methylated a-SiO2 slab modeling SiOCH, bearing 2.8 Si-CH3 groups and 1.4 OH groups per nm², reaction Si(OH)(OtBu)3 → C12H27O4Si* + H* (by O-H scission, opening one of the surface's Si-O bonds; Si(OH)(OtBu)3 = tris(tert-butoxy)(hydroxy)silane), supercell area 1.45 nm², p_gas = 10 Pa
functional: transition-state theory on rev-vdW-DF2//r²SCAN+rVV10
remark: this method missed its lab check on sticking probabilities; a lower path may exist; one patch of a glass that a learned potential made; the slab may have a lower form; with estimated vibrations
log10 of the site-normalized net reaction rate in s⁻¹ at 150 °C, with competing channels neglected: -9.6
log10 of the site-normalized net reaction rate in s⁻¹ at 250 °C, with competing channels neglected: -8.6
log10 of the site-normalized net reaction rate in s⁻¹ at 350 °C, with competing channels neglected: -7.9
log10 of the site-normalized net reaction rate in s⁻¹ at 450 °C, with competing channels neglected: -7.4